Simulation summary

RPBE run on Ni, Ti substitutional (Ti_{Ni}) finished: local magnetic moment on the solute atom = -0.3 μB, defect-induced change in total magnetic moment = -3.7 μB